Computed values

Task: estimate the r²SCAN+rVV10 result for a neutral As atom on N's site in clean Al-adatom-reconstructed AlN(0001)-2×2 (1.00 nm² cell) (remark: includes a rearrangement of the surface).
Answer: mean length of the As atom's bonds to the host (in the second atomic layer) 2.40 Å and mean length of the As atom's bonds to the host (in the fourth atomic layer) 2.34 Å